At the r2SCAN+rVV10 level, iron lead arsenide (FePbAs) in P4/nmm shows a calculated band gap of 0.0 eV.